Calculated properties

At the r²SCAN+rVV10 level, a shorted capacitor of wurtzite Ga0.67Sc0.33N (0001) between V-ended VN(111) electrodes (8 cation planes thick, ordered alloy with zigzag chains of the rarer cation, rock-salt VN strained to fit the film, single domain, at the interface that the polarization points away from) (remark: not checked against measurements; an interface reacted) shows an areal density of contacts from the film's N to the electrode's V of 31.7 per nm², a shortest length of contacts from the film's N to the electrode's V of 1.97 Å, a mean length of contacts from the film's N to the electrode's V of 2.06 Å, an areal density of contacts from the film's Ga to the electrode's V of 14.1 per nm², a shortest length of contacts from the film's Ga to the electrode's V of 2.49 Å and a mean length of contacts from the film's Ga to the electrode's V of 2.75 Å.
At the r²SCAN level, wurtzite ZnS with Cd on 4.17% of the cation sites (stress-free, one quasi-random Zn46Cd2S48 cell) (remark: not checked against measurements) shows a static permittivity perpendicular to c (at fixed strain) of 8.29, a static permittivity along c (at fixed strain) of 8.81, an optical permittivity perpendicular to c of 5.35 and an optical permittivity along c of 5.46.
At the HSE06-D3//r²SCAN+rVV10 level, Ti(NMe2)4 adsorbed on bare bixbyite In2O3(111) (coverage 0.56 per nm², intact) (remark: not checked against measurements) shows an adsorption energy (negative if bound) of -2.81 eV.
At the HSE06 level, a titanium substitutional on hafnium adjacent to a zirconium substitutional on hafnium in polar orthorhombic hafnium(IV) oxide [Pca2_1, orthorhombic] (charge -1, spin 1/2, about C1 symmetry, nucleus: Ti with 7 O at 2.03 to 2.39 Å, part of the defect and with the most spin) (remark: the electron may be partly the host's own) shows a net spin on the atom (in its Voronoi cell) of 0.910 electrons, a net s spin on the atom (in its PAW sphere) of 0.005 electrons, a net p spin on the atom (in its PAW sphere) of 0.007 electrons and a net d spin on the atom (in its PAW sphere) of 0.876 electrons.
At the r²SCAN level, the recoil ejection of MoCl from the surface of clean Mo(100) surface after addition of 2.5 Cl/nm² (kick along the outward normal to the group MoCl as a whole with ligands that it shared with its neighbours, which has 9 Mo-Mo and 1 Cl-Mo bonds to the surface and whose Mo lies 2.12 Å below the highest atom, 0.79 nm² cell at 0 K) shows a mean length of its Mo-Mo bonds to the surface (before the kick) of 2.95 Å, a length of its Cl-Mo bond to the surface (before the kick) of 2.50 Å, a Mo-Cl bond length within the group (before the kick) of 2.50 Å, a total Bader charge of the group (before the kick) of -0.39 e, a Bader charge of the kicked Mo (before the kick) of 0.22 e and a mean Bader charge of the Mo bonded to it (before the kick) of 0.05 e.
At the r²SCAN level, an O atom (bonded to 1 In and 2 Ga; 2.33 Å from the defect) at interstitial H (charge -1; as H on metal; nearest metals Ga at 1.7 Å, In at 1.9 Å, In at 2.4 Å, Ga at 2.9 Å and Ga at 3.4 Å) in In-Ga-O in the amorphous phase (In:Ga at. ratio 1:2) (remark: not checked against measurements; a learned potential made the glass; usually not the lowest form at this charge; without the cell's charged background, about 0.2 eV higher per unit of positive charge; with the core hole its sign may differ) shows an initial-state O 1s binding-energy shift (relative to its element's mean in the defect-free film) of -0.13 eV and an initial-state O 1s binding-energy shift (relative to the same atom without the defect) of -0.60 eV.
At the r²SCAN+rVV10 level, a gain peak (mostly the symmetric C-H stretch of CH3 bonded to C) in the infrared difference spectrum (after less before, reacting groups only, field normal to the surface, 20 cm-1 line width) of the step Ru(dmbd)(CO)3 → Ru(dmbd)(CO)2* + CO* (dmbd = 2,3-dimethylbutadiene) on bare tungsten (110) substrate (lateral cell size 1.1 nm²) (remark: not checked against measurements; the product may have lower forms) shows an infrared intensity gained (per cell, as that of one line of the same height) of 2.8 km/mol.
According to ωB97M-V/C-PCM//B3LYP-D4, the aqueous cleavage of the In-O bond of In(OH)2(H2O)-OGa(OH)2(H2O) (a cluster model of an oxide of In, Ga, Zn or Sn, such as IGZO or ITO) by HF with H3O⁺ (microsolvated by 3 additional H2O, c(preassociated etchant) = 1 mol/L, entering ligand first adds to the metal center) (remark: this method missed its lab check; includes the metal's uptake of water; the metal may hold too few waters; forms with a further bridge, which can be much lower, were left out) has a Gibbs energy of the second transition state relative to the separated reactants (In-O breaks, 25 °C) of -106.5 kJ/mol.
At the r²SCAN+rVV10 level, a single Re adatom on clean NiSi(010) (Pnma setting with b as the shortest axis) (remark: probably depends on the cell's size; the thin slab distorts; the surface is metastable, as it has a lower form) shows a distance to the nearest Si atom (at its lowest site) of 2.31 Å, a height above the clean surface's outermost atom (at its lowest site) of 0.54 Å, a Bader charge (at its lowest site) of -0.79 e and a magnitude of its Hirshfeld spin moment (at its lowest site) of 0.00 μB.
At the optB88-vdW//rev-vdW-DF2 level, the reaction Si2Cl6* → 2 SiCl3* on Si-terminated CoSi2(111) precovered with 1.8 PF3 per nm² (1.12 nm² cell) (remark: the same calculation in rev-vdW-DF2 missed its lab check on clean surfaces' barriers; a lower path, on which other bonds change too, may exist; only an estimate, as no saddle converged) shows an activation barrier from the adsorbed reactant of 2.08 eV and an energy of the transition state relative to the gas-phase reactant of 1.25 eV.
According to r²SCAN on HSE06 geometries, a phosphorus substitutional on silicon adjacent to a titanium substitutional on hafnium in zircon-type hafnium(IV) silicate (charge -3, spin 1, about C1 symmetry, nucleus: Ti with 7 O at 2.10 to 2.44 Å, part of the defect and with the most spin) (remark: transition-metal guests' couplings missed their lab check; the orbital term is left out, and may be large; in a test radical the isotropic part was over 25% off the all-electron value) has an axial ⁴⁷Ti hyperfine coupling b (A∥ = a + 2b) of -4.33 MHz.
According to HSE06, antisite boron on the nitrogen sublattice in h-boron nitride [P6_3/mmc, hexagonal] (at the measured lattice, charge +1, spin 1/2, about C1 symmetry, nucleus: B with 3 N at 1.44 to 1.46 Å, 3.83 Å from the atom with the most spin) (remark: the state is in doubt; in a test radical the isotropic part was over 25% off the all-electron value) has an isotropic ¹¹B hyperfine coupling a of 11.2 MHz and an axial ¹¹B hyperfine coupling b (A∥ = a + 2b) of 1.90 MHz.
At the HSE06 level, a rhenium substitutional on aluminum in luzonite-type Ga3AlAs4 (ordered phase of the alloy) (remark: spin-orbit coupling matters here, and is left out; less sure for a partly filled d or f shell; a charge may not be stable) shows a transition level above valence band (0/-1) of 1.66 eV and a transition level below conduction band (0/-1) of 0.01 eV.
According to r²SCAN-D4//ωB97X-D3(BJ), the gas-phase dissociative ionization e⁻ + LaCp2(SiH3) → LaCp2 + SiH3⁺ + 2 e⁻ (remark: not checked against measurements) has a thermochemical threshold energy at 0 K of 10.71 eV.
At the r²SCAN+rVV10 level, a gain peak (mostly the O-H stretch of weakly hydrogen-bonded OH bonded to Si; the highest in wavenumber of 3 such) in the infrared difference spectrum (after less before, reacting groups only, field normal to the surface, 20 cm-1 line width) of the step Hf-O-H* + TiCl4 → Hf-O-TiCl3* + HCl (earlier: HfCl4 binds at O-H and loses Cl as HCl, then H2O replaces the grafted group's Cl with OH, releasing HCl (three times)) on alpha-cristobalite SiO2 (101) surface carrying 4.9 × 10¹⁴ single silanols/cm² (lateral cell size 1.6 nm²) (remark: not checked against measurements; the product may have lower forms) shows an infrared intensity gained (per cell, as that of one line of the same height) of 9.9 km/mol.
According to r²SCAN, an O atom (bonded to 2 In and 2 Zn; 3.25 Å from the defect) at an O vacancy (charge 0; the missing O was bonded to 1 In, 1 Ga and 2 Zn; nearest metals Ga at 1.4 Å, Zn at 1.6 Å, Zn at 1.7 Å, In at 2.7 Å and Zn at 3.3 Å) in amorphous mixed oxide of indium, gallium and zinc in the atomic proportions 5:1:6 (remark: such values missed their lab check; a learned potential made the glass) has a quadrupole coupling C_Q of ¹⁷O of 3.54 MHz and a field-gradient asymmetry η of 0.76.
According to ωB97M-V//ωB97X-D3(BJ), the gas-phase oxidative addition Pt(CH3)2(cod) + HF → PtH(CH3)2(cod)F (cod: 1,5-cyclooctadiene) (remark: this method missed its lab check on transition metals' reaction enthalpies; the path may end in a higher isomer of the product) has a reaction enthalpy at 298 K of 45.6 kJ/mol, a Gibbs energy of reaction at 100 °C and 1 bar of 97.4 kJ/mol, a Gibbs energy of reaction at 200 °C and 1 bar of 111.4 kJ/mol, a Gibbs energy of reaction at 300 °C and 1 bar of 125.5 kJ/mol and a Gibbs energy of reaction at 400 °C and 1 bar of 139.5 kJ/mol.
According to LAK on r²SCAN geometries, a Zn atom (bonded to 3 O and 1 H; to 4 O without the defect; 1.69 Å from the defect) at an O vacancy with one H 3.9 Å away (charge -1; as H on metal; the missing O was bonded to 4 Zn; the metals nearest to the vacant site are Zn at 1.6 Å, Zn at 1.8 Å, Zn at 1.9 Å, Zn at 2.1 Å and Zn at 2.9 Å) in Ga-Zn-O in the amorphous phase (Ga:Zn at. ratio 1:2) (remark: such values missed their lab check; a learned potential made the glass; it may ionize in a larger cell; metals trap two of the electrons, and in HSE06 such forms are almost never as stable as charge +1) has a quadrupole coupling C_Q of ⁶⁷Zn of 20.0 MHz.
According to optB88-vdW//rev-vdW-DF2, N2 adsorbed on Ru(10-15) precovered with 8.9 NH per nm² (1.35 nm² cell) (remark: the same calculation in rev-vdW-DF2 missed its lab check on clean surfaces) has an adsorption energy (negative if bound) of -0.16 eV and a change in adsorption energy from the clean surface (positive if weaker) of 0.74 eV.
At the r²SCAN+rVV10 level, a slab of hexagonal wurtzite Al0.86B0.14N(0001) in contact on both sides with the (0001) surface of short-circuited titanium electrodes (8 cation planes thick, ordered alloy with zigzag chains of the rarer cation, hcp Ti strained to fit the film, single domain, at the interface that the polarization points away from) (remark: not checked against measurements; an electrode reconstructed; an interface reacted) shows an areal density of contacts from the film's N to the electrode's Ti of 41.3 per nm², a shortest length of contacts from the film's N to the electrode's Ti of 2.03 Å, a mean length of contacts from the film's N to the electrode's Ti of 2.23 Å, an areal density of contacts from the film's Al to the electrode's Ti of 32.3 per nm², a shortest length of contacts from the film's Al to the electrode's Ti of 2.59 Å and a mean length of contacts from the film's Al to the electrode's Ti of 2.75 Å.
According to HSE06 on r²SCAN geometries, a Zn atom (bonded to 4 O; 2.49 Å from the defect) (the higher in coupling of 2 such) at interstitial H (charge +1; as a hydroxyl; nearest metals Zn at 2.4 Å, Zn at 2.5 Å, Zn at 2.5 Å, Ga at 3.0 Å and Zn at 3.0 Å) in Ga-Zn-O in the amorphous phase (Ga:Zn at. ratio 1:1) (remark: such values missed their lab check; a learned potential made the glass) has a quadrupole coupling C_Q of ⁶⁷Zn of 11.5 MHz.
According to r²SCAN molecular dynamics, the recoil ejection of MoF from the surface of MoS2 monolayer with S partially exchanged for F (1.4 × 10¹⁴ cm⁻²) (Mo at z_top − 1.58 Å (z_top = highest atom), MoF kicked as one unit along the outward normal with its shared ligands, bonded to the surface via 5 Mo-S and 2 F-Mo, A = 1.40 nm², T = 0 K, 15.72 eV recoil, single trajectory) has a rise of the MoF (at 109.09 fs) of 3.51 Å, a rise of the MoF (at 132.84 fs) of 4.05 Å, a rise of the MoF (at 158.99 fs) of 4.55 Å, a rise of the MoF (at 191.4 fs) of 5.04 Å, a rise of the MoF (at 230.63 fs) of 5.51 Å and a rise of the MoF (at 282.94 fs) of 6.02 Å.
According to r²SCAN+rVV10//rev-vdW-DF2, the reaction Al(acac)Cl2* → Al(acac)Cl* + Cl* on Al-terminated NiAl(100) (acac: acetylacetonate) (remark: the same calculation in rev-vdW-DF2 missed its lab check; an adsorbate has partly split) has an activation barrier from the adsorbed reactant of 0.09 eV.
At the PBEsol level, the Ta site occupied by Si in a stack of amorphous Ta2O5 between two TiN(001) contacts with an extra 5.2 O per nm² (interface 1, 2.7 Å from the electrode's outermost plane, site bonded to 1 N and 6 O, 8.6×10¹³ /cm²) (remark: one site in one model) shows a number of Bader electrons that the electrode gains from the defect of -0.45 and a Bader charge of the Si atom of 3.22 e.
According to r²SCAN, the (001) facet of nickel monogermanide [Pnma, orthorhombic] (MnP-type structure, axes b < a < c, 17.4 Å slab, cut between atomic planes 1.00 Å apart, with Ge outermost on both sides, reconstructed in a cell of 5.31 × 6.91 Å, for the Ge atom 0.10 Å below the outermost atom) has a Bader charge of 0.12 e and a shortest Ge-Ni distance of 2.37 Å.
According to r²SCAN+rVV10, the etch step Cl2(g) → Cl (on 1 O and 1 Ti) + Cl (on 1 Ti), with the surface's Ti-O parted (Cl2 breaking its Cl-Cl bond) on bare anatase TiO2(001) surface (lateral cell area of 1.28 nm²) (remark: not checked against measurements; a higher saddle may lie on the way; a lower path may exist; the saddle covers only a later part of the step; the surface is metastable, as it has a lower form) has an activation barrier (from the start of the path) of 0.06 eV and a transition-state energy (relative to the separated reactants) of -0.95 eV.
According to r²SCAN+rVV10, tetragonal (P42/nmc) Hf0.75Zr0.25O2 with Mg on 6.25% of the cation sites and compensating vacancies on 3.12% of the O sites (stress-free, one quasi-random Hf23Zr7Mg2O62 cell) (remark: the tetragonal cell is distorted, and is tetragonal only on average) has a mean Born effective charge of Mg of 2.25 e, a mean Born effective charge of Hf of 5.16 e, a mean Born effective charge of Zr of 5.30 e and a mean Born effective charge of O of -2.59 e.
At the HSE06 level, a silicon substitutional on hafnium adjacent to a tantalum substitutional on hafnium in hafnium zirconate [Pc, monoclinic] (polar orthorhombic phase, Hf and Zr in alternate (001) planes, charge 0, spin 1/2, about C1 symmetry, nucleus: Hf with 7 O at 2.03 to 2.29 Å, 3.74 Å from the atom with the most spin) (remark: this charge is never the stable one) shows a net spin on the atom (in its Voronoi cell) of 0.006 electrons and a net d spin on the atom (in its PAW sphere) of 0.005 electrons.
According to RPBE//r²SCAN+rVV10, the removal of one surface atom as GeF2(g) on Ge(100)-(2×1):H (one H on each dimer atom) with 3.1 H per nm² replaced by F (lateral cell area of 1.28 nm²) (remark: not checked against measurements; an upper bound) has a removal energy (at the easiest site found, with any ligands taken from the surface) of 2.58 eV.
At the HSE06 + transition-state theory with r²SCAN prefactors level, H_i in a-In-Ga-Zn-O (In:Ga:Zn = 2:1:2) (remark: a learned potential made the glass; the activation energy is too high, to judge by measurements) shows a standard deviation over samples of the activation energy of the defect's diffusivity (charge +1, 100 to 400 °C) of 0.17 eV.
According to r²SCAN, yttrium diffusing by the vacancy mechanism in platinum dialuminide [Fm-3m, cubic] (replacing aluminum, with an aluminum-site vacancy as its partner) (remark: this method missed its lab check; may not be converged with the cell's size) has an activation energy of diffusion at a fixed vacancy concentration of 0.40 eV.
According to a mean-field microkinetic model on rev-vdW-DF2 (worse than guessing on published processes), thermal ALD of TiSi2 on Si-terminated C49-TiSi2(021) (axes a < c < b) from Ti(CH3)2Cp2, then SiHCl3, then H2 (doses: 10 Pa for 2 s then 100 Pa for 10 s then 100 Pa for 10 s, with 5 s purges) (remark: this model missed its lab check; the model has no sink for the precursor's carbon, so any that stays limits growth; some by-products' volatility is assumed; etching, with solid SiC favoured; that may be false, as this functional puts deposition too far uphill; etching may be this functional's error) has a net Si growth per cycle (400 °C) of -0.95 atoms/nm² and a net Ti growth per cycle (400 °C) of -0.47 atoms/nm².